DFT results

sodium beryllium zinc arsenide (NaBeZnAs2) (space group #12)
functional: r2SCAN meta-GGA
magnitude of the Be quadrupole coupling constant: 0.138 MHz
max. NQR freq. (Be): 0.073 MHz
main component V_zz of the EFG tensor at Zn: 2.31 ×10²¹ V/m²
EFG asymmetry parameter η at the Zn site: 0.84
magnitude of the Zn quadrupole coupling constant: 6.80 MHz
max. NQR freq. (Zn): 1.85 MHz

intermetallic La3Pd2Al4 (space group #12)
functional: r2SCAN meta-GGA
unscreened intraband plasma energy: 2.93 eV
minimum unscreened plasma energy over polarizations: 2.68 eV
lowest-energy plasmon: 12.28 eV
Q_LSP (−ε′/ε″) at 633 nm: 0.32
solar absorptivity of the opaque material: 39 %
luminous transmittance T_lum for a 10 nm thin film: 28 %